Q: What does r²SCAN give for a N<sub>C</sub><sup>0</sup> center (next to 6 Mo) in CrMo<sub>3</sub>C<sub>2</sub>N<sub>2</sub> (space group No. 156) (32-atom host supercell)?
A: The avg. 1NN radial relaxation around the defect (+ outward, − inward) is 0.005 Å and the largest atomic shift in the host crystal is 0.017 Å.

Q: What does SG4 give for MgHf<sub>4</sub>Zr<sub>5</sub> (space group No. 123)?
A: The DOS within ~0.4 eV of E<sub>F</sub> is 1.288 states/eV per atom.